DFT results

| formula | system | method | distortion energy of the sheet [eV] |
|---|---|---|---|
| isolated Hf atom on suspended pristine single-layer h-BN | at the highest point of the minimum-energy path through the sheet | r2SCAN+rVV10 | 14.16 |
| single Cd atom on freestanding pristine monolayer PtSe2 in the 1T phase | at the highest point of the minimum-energy path through the sheet | r2SCAN+rVV10 | 5.00 |
| lone cesium atom on a free-standing one-layer 1H-WS2 membrane with one missing S atom in the top face | at the highest point of the minimum-energy path through the sheet | r2SCAN+rVV10 | 8.92 |
| Mo adatom on a free-standing 1T-PtS2 monolayer with a nearest-neighbour S divacancy across the layer, one vacancy in the top and one in the bottom face | at the highest point of the minimum-energy path through the sheet | r2SCAN+rVV10 | 3.72 |
| one Pb atom on suspended single-layer h-BN with a double vacancy | at the highest point of the minimum-energy path through the sheet | r2SCAN+rVV10 | 2.93 |
| one Sb atom on free-standing monolayer 1H-WSe2 with two neighbouring Se vacancies in the upper face | at the transition state for passing through | r2SCAN+rVV10 | 7.66 |
| one chromium atom on free-standing graphene with a six-atom hole (one ring) whose 6 rim atoms each carry one fluorine atom | at the highest point of the minimum-energy path through the sheet | r2SCAN+rVV10 | 2.04 |
| one Rh atom on free-standing monolayer 1H-MoTe2 with one Te vacancy in the upper face | at the transition state for passing through | r2SCAN+rVV10 | 2.42 |
| one Mn atom on a perfect GaS monolayer without a substrate | at the highest point of the minimum-energy path through the sheet | r2SCAN+rVV10 | 1.76 |
| Ta adatom on free-standing 1H-WS2 monolayer with a WS_3 vacancy cut from the upper face, one W removed with three of its S neighbours | at the highest point of the minimum-energy path through the sheet | r2SCAN+rVV10 | 1.26 |
| Cu adatom on free-standing 1H-WSe2 monolayer with a WSe_3 vacancy cut from the upper face, one W removed with three of its Se neighbours | at the highest point of the minimum-energy path through the sheet | r2SCAN+rVV10 | 0.73 |
| Ni adatom on free-standing 1H-WS2 monolayer with a WS_3 vacancy cut from the upper face, one W removed with three of its S neighbours | at the highest point of the minimum-energy path through the sheet | r2SCAN+rVV10 | 0.87 |
| one Ni atom on substrate-free monolayer 1H-MoS2 with one vacant Mo site | at the highest point of the minimum-energy path through the sheet | r2SCAN+rVV10 | 0.33 |
| single Ca atom on freestanding pristine monolayer PtS2 in the 1T phase | at the highest point of the minimum-energy path through the sheet | r2SCAN+rVV10 | 6.27 |
| lone iridium atom on a free-standing one-layer 1H-MoTe2 membrane with one missing Te atom in the top face | at the highest point of the minimum-energy path through the sheet | r2SCAN+rVV10 | 1.82 |
| one titanium atom on free-standing graphene with a six-atom hole (one ring) whose 6 rim atoms each carry one hydrogen atom | at the highest point of the minimum-energy path through the sheet | r2SCAN+rVV10 | 2.41 |
| single Al adatom on free-standing pristine monolayer 1H-MoS2 under 4% biaxial tensile strain | at the highest point of the minimum-energy path through the sheet | r2SCAN+rVV10 | 5.20 |
| one K atom on free-standing monolayer 1H-MoSe2 with one Se vacancy in the upper face | at the transition state for passing through | r2SCAN+rVV10 | 5.79 |
| Na on free-standing pristine 1L h-BN under +6% biaxial strain (tensile) | at the highest point of the minimum-energy path through the sheet | r2SCAN+rVV10 | 8.95 |
| one Co atom on a free-standing InSe monolayer missing one Se atom from its upper face | at the highest point of the minimum-energy path through the sheet | r2SCAN+rVV10 | 0.76 |
| one Mo atom on free-standing monolayer 1H-MoSe2 with a vacancy of one Mo and all its six Se neighbours | at the transition state for passing through | r2SCAN+rVV10 | 1.25 |
| one Co atom on free-standing monolayer h-BN with a six-atom hole (one ring) whose 6 rim atoms each carry one H | at the transition state for passing through | r2SCAN+rVV10 | 0.95 |
| Ti adatom on free-standing 1T-phase PtSe2 monolayer with a single Pt monovacancy | at the highest point of the minimum-energy path through the sheet | r2SCAN+rVV10 | 2.32 |
| one Mn atom on free-standing monolayer 1H-WS2 with two neighbouring empty S columns | at the transition state for passing through | r2SCAN+rVV10 | 3.04 |